Calculated properties

Task: estimate the HSE06 hybrid DFT result for Hf on Al's site next to Hf on Al's site in wurtzite AlN (P63mc) (charge -1, spin 1/2, about Cs symmetry, nucleus: Al with 4 N at 1.77 to 1.90 Å, 3.32 Å from the atom with the most spin).
Answer: ²⁷Al C<sub>Q</sub> -5.09 MHz, asymmetry parameter η 0.80, site spin magnetisation (Voronoi-cell integration) 0.010 electrons, s-projected spin magnetization within the atom's PAW sphere 0.004 electrons, l = 1 component of the spin population in the atom's PAW sphere 0.005 electrons and d contribution to the site's PAW-sphere spin magnetisation 0.001 electrons

Task: estimate the DD-PBE0 on HSE06 geometries result for the (Y<sub>Zr</sub> + Al<sub>Zr</sub>) complex in HfZrO<sub>4</sub> (HZO) (Pc, no. 7) (polar orthorhombic phase, Hf and Zr in alternate (001) planes, charge -1, spin 1/2, about C1 symmetry, nucleus: Al with 6 O at 1.91 to 2.01 Å, part of the defect, 1.91 Å from the atom with the most spin) (remark: this charge is never the stable one).
Answer: ²⁷Al C<sub>Q</sub> -4.03 MHz and site spin magnetisation (Voronoi-cell integration) -0.009 electrons

Task: estimate the r2SCAN on HSE06 geometries result for Hf on Al's site next to Hf on Al's site in alpha-Al2O3 (R-3c) (charge +1, spin 1/2, about D3 symmetry, nucleus: Al with 6 O at 1.83 to 2.00 Å, 3.51 Å from the atom with the most spin, mean of 6 alike).
Answer: ²⁷Al C<sub>Q</sub> -3.34 MHz and site spin magnetisation (Voronoi-cell integration) 0.001 electrons

Q: What does DD-PBE0 on HSE06 geometries give for the (H<sub>i</sub> + Al<sub>Si</sub>) complex in zircon-type hafnium silicate (charge +1, spin 1/2, about C1 symmetry, nucleus: Al with 4 O at 1.68 to 1.81 Å, part of the defect, 1.81 Å from the atom with the most spin)?
A: The ²⁷Al C<sub>Q</sub> is -19.6 MHz and the site spin magnetisation (Voronoi-cell integration) is -0.003 electrons.

Q: What does DD-PBE0 on HSE06 geometries give for the (O<sub>N</sub> + Al<sub>B</sub>) complex in h-boron nitride (at the measured lattice, charge 0, spin 1/2, about Cs symmetry, nucleus: Al with 3 N at 1.78 to 2.26 Å and 1 O at 1.88 Å, part of the defect, 2.34 Å from the atom with the most spin)?
A: The ²⁷Al C<sub>Q</sub> is 18.4 MHz and the site spin magnetisation (Voronoi-cell integration) is 0.265 electrons.

Task: estimate the PBEsol on HSE06 geometries result for the (Sc<sub>Zr</sub> + Al<sub>Zr</sub>) complex in m-zirconia (charge -1, spin 1/2, about C1 symmetry, nucleus: Al with 6 O at 1.86 to 2.05 Å, part of the defect, 2.05 Å from the atom with the most spin) (remark: this charge is never the stable one).
Answer: ²⁷Al C<sub>Q</sub> 4.12 MHz and site spin magnetisation (Voronoi-cell integration) -0.007 electrons

Q: What does r2SCAN on HSE06 geometries give for the (Mg<sub>Si</sub> + Al<sub>Si</sub>) complex in 4H-silicon carbide (P6<sub>3</sub>mc, no. 186) (4H polytype, charge -1, spin 1, on the hexagonal site of Si and the quasi-cubic site of Si, about Cs symmetry, nucleus: Al with 4 C at 1.96 to 1.99 Å, part of the defect, 1.96 Å from the atom with the most spin)?
A: The ²⁷Al C<sub>Q</sub> is 4.53 MHz and the site spin magnetisation (Voronoi-cell integration) is 0.009 electrons.